Calculated properties

At the r2SCAN + one-dimensional multiphonon theory with HSE06 coupling level, a vacancy of Ga next to a vacancy of O in InGaZnO4 [P2/m] (with its cations ordered, on the O site with 2 Ga + 2 Zn neighbours at a mean 1.99 Å, net spin 1 μB at charge 0 and 0 μB at charge -1) (remark: from an extrapolated curve; near or past the s-wave limit, so it only shows fast capture; depends on where the coupling is taken; such values missed their lab check badly, and real capture can be far faster) shows a hole capture cross-section σ<sub>p</sub> at 300 K via direct multiphonon emission, defect charge q = -1 before capture of 4e-14 cm².

At the r2SCAN + one-dimensional multiphonon theory with HSE06 coupling level, interstitial Ag in alpha-quartz SiO2 [P3221] (net spin 0 μB at charge +1 and 1 μB at charge 0) (remark: one charge is never the lowest (negative U); one vibration describes it poorly; from an extrapolated curve; near or past the s-wave limit, so it only shows fast capture; such values missed their lab check badly, and real capture can be far faster) shows a direct multiphonon electron capture cross-section at 300 K, charge state +1 of 2.3e-11 cm².

According to DD-r2SCAN + one-dimensional multiphonon theory with HSE06 coupling, an Au-on-Hf substitution in monoclinic HfO<sub>2</sub> [P2<sub>1</sub>/c] (net spin 1 μB at charge -4 and 0 μB at charge -5) (remark: it has rearranged away from the named sites; one charge is never the lowest (negative U); an unsure charge correction; other routes probably dominate; the repulsion is overstated; such values missed their lab check badly, and real capture can be far faster) has a direct multiphonon electron capture cross-section at 300 K, charge state -4 of 6.6e-23 cm².

According to r2SCAN + one-dimensional multiphonon theory with HSE06 coupling, a Ga vacancy in beta-Ga<sub>2</sub>O<sub>3</sub> (on the Ga site with 4 O neighbours at a mean 1.84 Å, net spin 1 μB at charge -2 and 0 μB at charge -3, in a metastable form at charge -3) (remark: one charge is never the lowest (negative U); the host also self-traps holes; from an extrapolated curve; other routes probably dominate; near or past the s-wave limit, so it only shows fast capture; such values missed their lab check badly, and real capture can be far faster) has a hole capture cross-section σ<sub>p</sub> at 300 K via direct multiphonon emission, defect charge q = -3 before capture of 1.2e-14 cm².

According to r2SCAN + one-dimensional multiphonon theory with HSE06 coupling, a Cr-on-In substitution in bixbyite In<sub>2</sub>O<sub>3</sub> [Ia-3] (on the In site with 6 O neighbours at a mean 2.18 Å, net spin 2 μB at charge +1 and 3 μB at charge 0, in a metastable form at charge +1) (remark: other routes probably dominate; depends on where the coupling is taken; such values missed their lab check badly, and real capture can be far faster) has a direct multiphonon electron capture cross-section at 300 K, charge state +1 of 1.8e-16 cm².

According to HISS + one-dimensional multiphonon theory with HSE06 coupling, a Rh-on-Si substitution in zinc-blende Si<sub>0.5</sub>Ge<sub>0.5</sub> (an ordered alloy, net spin 0 μB at charge +1 and 1 μB at charge 0) (remark: the same atoms are lower as another defect; from an extrapolated curve; other routes probably dominate; such values missed their lab check badly, and real capture can be far faster) has a direct multiphonon electron capture cross-section at 300 K, charge state +1 of 3.9e-24 cm² and a hole capture cross-section σ<sub>p</sub> at 300 K via direct multiphonon emission, defect charge q = 0 before capture of 1e-18 cm².

At the r2SCAN + one-dimensional multiphonon theory with HSE06 coupling level, P on O's site in MgO [Fm-3m] (net spin 1 μB at charge +2 and 2 μB at charge +1) (remark: one charge is never the lowest (negative U); a lower electronic state was found; one vibration describes it poorly; other routes probably dominate; such values missed their lab check badly, and real capture can be far faster) shows a direct multiphonon electron capture cross-section at 300 K, charge state +2 of 9.6e-18 cm².

At the DD-r2SCAN + one-dimensional multiphonon theory with HSE06 coupling level, a silicon divacancy in 4H-SiC (on the hexagonal site of Si and the quasi-cubic site of Si, net spin 6 μB at charge -2 and 5 μB at charge -3, in a metastable form at charge -2 and -3) (remark: the same atoms are lower as another defect; the pair isn't bound at some charges; from an extrapolated curve; such values missed their lab check badly, and real capture can be far faster) shows a direct multiphonon electron capture cross-section at 300 K, charge state -2 of 5.8e-20 cm².

According to r2SCAN + one-dimensional multiphonon theory with HSE06 coupling, P on N's site in β-Si3N4 [P63/m] (on the N site with 3 Si neighbours at a mean 1.73 Å, net spin 1 μB at charge +1 and 0 μB at charge 0, in a metastable form at charge 0) (remark: one charge is never the lowest (negative U); such values missed their lab check badly, and real capture can be far faster) has a hole capture cross-section σ<sub>p</sub> at 300 K via direct multiphonon emission, defect charge q = 0 before capture of 1.9e-16 cm².

According to r2SCAN + one-dimensional multiphonon theory with HSE06 coupling, substitutional Y in Si (net spin 0 μB at charge +1 and 1 μB at charge 0) (remark: such values missed their lab check badly, and real capture can be far faster) has a hole capture cross-section σ<sub>p</sub> at 300 K via direct multiphonon emission, defect charge q = 0 before capture of 1.8e-15 cm².

According to HISS + one-dimensional multiphonon theory with HSE06 coupling, Ca on Ga's site next to interstitial H in wurtzite GaN [P63mc] (net spin 1 μB at charge +1 and 0 μB at charge 0) (remark: such values missed their lab check badly, and real capture can be far faster) has a hole capture cross-section σ<sub>p</sub> at 300 K via direct multiphonon emission, defect charge q = 0 before capture of 7.1e-15 cm².